Computed values

r2SCAN gives Pb2Rb2KCl8 [#2] (remark: doubtful: the average over energy may be far from the value at the Fermi level itself, and can even change the other way) a density of states within about 0.4 eV of the Fermi energy of 0.277 states/eV per atom.
rVV10 predicts that a neutral vacant selenium site (site 6 of 7) in W3TaSe7Te [#156] (simulation box of 48 atoms) has a density of states within about 0.4 eV of the Fermi energy of 0.307 states/eV per atom.
r2SCAN+rVV10+SOC gives AlCuNiZr [#216] a density of states within about 0.4 eV of the Fermi energy of 0.443 states/eV per atom.
r2SCAN predicts that AlLa2SrO [#123] has a density of states within about 0.4 eV of the Fermi energy of 0.486 states/eV per atom.